Computed values

## Sr₂PO₃N [Pnma], (001) face
DFT (r2SCAN) results
VBM depth below vacuum: 3.18 eV